DFT results

[HSE06] monoclinic GaBaP2O8 (space group C2/m, #12), C substitutional on P (C_P), 1 in 8 (remark: doubtful: the average over energy may be far from the value at the Fermi level itself, and can even change the other way): D(E) averaged from about 0.4 eV below to about 0.4 eV above E_F = 0.411 states/eV per atom
[r²SCAN+rVV10] MgRuPb2O6 (space group C2/m), Ga substituting for Pb, 1 in 6: D(E) averaged from about 0.4 eV below to about 0.4 eV above E_F = 0.179 states/eV per atom, spin polarization near E_F = 31.42 %, cell spin magnetic moment = 6.999 Bohr magnetons, max. atomic spin moment m_s = 1.563 Bohr magnetons
[r2SCAN] Ru6Pt (space group P-3m1), Ni substituting for Pt, 25% Ni: D(E) averaged from about 0.4 eV below to about 0.4 eV above E_F = 0.889 states/eV per atom
[LDA] hexagonal AlNiHf (space group P-62m, #189), Au substitutional on Ni (Au_Ni) (6-fold site), 1 in 9: D(E) averaged from about 0.4 eV below to about 0.4 eV above E_F = 0.473 states/eV per atom
[LDA] orthorhombic ordered VMoGe1.5Si2.5 (space group Amm2, #38), Fe substitutional on vanadium (Fe_V) (next to 3 Ge and 7 Si), 1 in 6: D(E) averaged from about 0.4 eV below to about 0.4 eV above E_F = 0.354 states/eV per atom
[M06-SX] monoclinic ordered Zr0.5Ti0.5Se2 (space group P2/m, #10): D(E) averaged from about 0.4 eV below to about 0.4 eV above E_F = 0.021 states/eV per atom
[r2SCAN] monoclinic Ti2NbHf3C6 (space group C2/m, #12): D(E) averaged from about 0.4 eV below to about 0.4 eV above E_F = 0.182 states/eV per atom
[HSE06] Pt2BiSb (space group P-6m2): D(E) averaged from about 0.4 eV below to about 0.4 eV above E_F = 0.430 states/eV per atom